Simulation summary

Calculations on Sn<sub>Al</sub> in α-alumina (defect charge of -1) with r²SCAN (remark: such values missed their lab check, which had only other elements) yield an initial-state chemical shift of the Al 2p binding energy with respect to the defect-free host, averaged over 3 atoms located 2.9 Å from the center of the defect of -0.41 eV, an initial-state ΔBE(Al 2p) vs. defect-free crystal (single atom at r = 3.0 Å from defect center) of -0.53 eV and an initial-state chemical shift of the Al 2p binding energy with respect to the defect-free host, averaged over 2 atoms located 3.1 Å from the center of the defect of -0.40 eV.